Simulation summary

## indium gallium oxide (amorphous, 2 In per 1 Ga), In atom (neighbours O at 2.11, 2.11, 2.15, 2.21 and 2.55 Å; H at 1.79 Å; nearest metal Ga at 3.10 Å; 1.79 Å from the defect) at interstitial H (charge -1; as H on metal; nearest metals In at 1.8 Å, In at 1.8 Å, Ga at 3.0 Å, Ga at 3.1 Å and In at 3.3 Å)
r²SCAN results
remark: such values missed their lab check, which had only other elements; a learned potential made the glass; usually not the lowest form at this charge
indium-115 quadrupolar coupling C_Q: 296 MHz
electric-field-gradient (EFG) asymmetry η: 0.60